Simulation summary

## Fe-Pt-Ni compound Fe2Pt2Ni5, film with its surfaces parallel to the (100) planes, ca. 12 Å thick, in the ordered crystal's own setting, outermost Ni sites occupied by Mn
HISS results
magnetic moment: 2.03 μB per atom

## RbTlI2 (R3m), (11-20) surface, 14.7 Å film
DFT-HSE06 results
calculated smallest direct gap: 3.677 eV

## barium rhodium tin arsenide (BaRh2SnAs) (I4mm), P dopant on an As site, 1 of 5 replaced
DFT-PBEsol results
substitution energy: -0.62 eV

## Sc2Ni2In, (100) film, about 7 Å thick (on the ordered crystal's own axes), with Cu for the outermost Ni
DFT-PBEsol results
mean distance to the nearest neighbour: 2.554 Å
height between the outermost atoms: 5.649 Å
distance from a replaced site to the nearest atom of the rest of the film: 2.483 Å

## Rh-Pd compound RhPd5 (P4/mmm), (1 0 1)-oriented surface, 10.6 Å thick
OFR2 results
remark: doubtful: it includes the strain energy of another functional's geometry
surface energy: 1.98 J/m²

## Ag2GaBS4 (C2)
DFT-r2SCAN results
calculated band gap: 2.09 eV

## Fe2Pd8Sb (C2/m)
DFT-HSE06 results
remark: doubtful: it includes the strain energy of another functional's geometry
formation energy: -0.44 eV per atom

## strontium tungsten sulfide (SrW2S6) (C2/m)
DFT-PBEsol results
remark: doubtful
hole mass (harmonic mean over directions): 0.575 m_e

## Sc-Zr-Al compound ScZr12Al3 (P4/mmm)
r²SCAN+rVV10 results
density of states within about 0.4 eV of the Fermi level: 0.982 states/eV per atom

## sodium indium oxide (Na5InO4) (Pmmn), (0 1 0)-oriented surface, 15.2 Å thick
DFT-PBEsol results
electron affinity: 2.19 eV

## Pd-Ni-Au-Sn compound Pd2NiAu3Sn6 (C2/m), (1 0 0)-oriented surface, 10.8 Å thick
WC results
density of states within about 0.2 eV of the Fermi level: 0.514 states/eV per atom

## Y-Hf-Ni-Al compound YHfNi2Al4 (Amm2), (0 1 0)-oriented surface, 10.1 Å thick
HISS results
remark: doubtful: it includes the strain energy of another functional's geometry
surface energy: 1.98 J/m²

## Y5CS5(0 1 0) (C2/m), 8.1 Å thick
DFT-r2SCAN results
mean distance to the nearest neighbour: 2.604 Å
distance between the film's outermost nuclei: 6.567 Å
shortest distance between two atoms: 2.465 Å

## MgCu2SiS4 (I-42m)
DFT-PBEsol results
remark: without LO-TO splitting
highest zone-center phonon: 499 cm⁻¹

## D022 VPd3
DFT-r2SCAN results
density of states within about 0.4 eV of the Fermi level: 0.880 states/eV per atom
spin polarisation near the Fermi level: 36.72 %
largest spin moment on one atom: 1.368 μB

## scandium bismuth sulfide (Sc3BiS6) (P21/m), (0 1 0)-oriented surface, 3.8 Å thick
DFT-r2SCAN results
electron affinity: 4.03 eV